DFT results

amorphous SiO2 with 4.1 OH per nm², reaction [C4H12NSi]* + Ru(chd)(CO)3 → [C4H12NSi]Ru(chd)(CO)2* + CO (Ru(chd)(CO)3 = tricarbonyl(1,3-cyclohexadiene)ruthenium) at a full inhibitor layer of bis(dimethylamino)dimethylsilane (bound by SiMe2(NMe2)2 + H* → SiC4H12N* + C2H7N; 2.1 per nm²), less one molecule per cell,, 1.45 nm² cell, gas at 10 Pa; transition-state theory on ωB97M-V//r2SCAN+rVV10 (remark: not checked against measurements; an unconfirmed saddle; one patch of a glass that a learned potential made; the reference layer relaxed to a lower form; the slab has a lower form; with estimated vibrations); log10 of the net rate per site in s⁻¹ at 150 °C, for this reaction in the absence of competing ones: -13.8; log10 of the net rate per site in s⁻¹ at 250 °C, for this reaction in the absence of competing ones: -11.1; log10 of the net rate per site in s⁻¹ at 350 °C, for this reaction in the absence of competing ones: -9.2
reaction TiF* + H* → Ti* + HF* on Si-terminated C54-TiSi2(111); optB88-vdW//rev-vdW-DF2 (remark: this method puts whole depositions too far uphill); reaction energy relative to isolated adsorbed species, without coadsorbate interactions: 2.25 eV
m-hafnium oxide, Ru_Hf; DD-RSH-CAM; dNN(Ru–O) at q = -1: 1.98 Å; Ru displacement from the ideal lattice site, charge state -1: 0.23 Å; dNN(Ru–O) at q = -2: 2.03 Å; Ru displacement from the ideal lattice site, charge state -2: 0.31 Å; dNN(Ru–O) at q = -4: 2.05 Å; Ru displacement from the ideal lattice site, charge state -4: 0.53 Å
low-density a-InGaZnO₄ (ρ = 4.75 g/cm³), H atom (of a hydroxyl; nearest O at 0.968 and 2.53 Å; its O has In at 2.06 Å (which has 4 O), In at 2.30 Å (5 O)) at interstitial H (charge +1; as a hydroxyl; nearest metals In at 2.6 Å, In at 2.6 Å, Zn at 3.7 Å, Zn at 3.7 Å and Zn at 3.8 Å); LAK on r2SCAN geometries (remark: such values missed their lab check, which had only other elements; a learned potential made the glass); NQCC C_Q for ²H: 0.298 MHz; electric-field-gradient (EFG) asymmetry η: 0.10
clean (0001) facet of Ru, reaction MoO2Cl2 → MoOCl2* + O* at a full inhibitor layer of ethanol (bound by EtOH → C2H5O* + ½ H2; 5.7 per nm²), less one molecule per cell,, in-plane cell area 1.57 nm², pressure of the gas 10 Pa; transition-state theory on rev-vdW-DF2//r2SCAN+rVV10 (remark: not checked against measurements; from a constrained structure, not a true saddle; its electronic state is in doubt; the inhibitors move aside, over an unknown barrier; the rate leaves out the wait in a deeper state, so may be far too fast; the top may be a constrained point on the way into the layer; with estimated vibrations); log10(k_rev/s⁻¹) at 400 °C: -0.7; log10 of the reactive sticking probability at 400 °C: -1.5
diamond cubic Si (Fd-3m); DFT (PBEsol); cell parameter a: 5.436 Å [observed: a = 5.431 Å (crystalline)]
reaction 5 Zn(C2H5)2(g) + MoF5(g) → Mo(s) + 5 Zn(C2H5)F(g) + 5 C2H4(g) + 5/2 H2(g); optB88-vdW//rev-vdW-DF2 (remark: this method missed its lab check, putting depositions too far uphill); ΔE_rxn (electronic): 2.51 eV; reaction free energy at 200 °C with each gas at 1 bar: -2.30 eV; reaction free energy at 300 °C with each gas at 1 bar: -3.15 eV; reaction free energy at 400 °C with each gas at 1 bar: -4.00 eV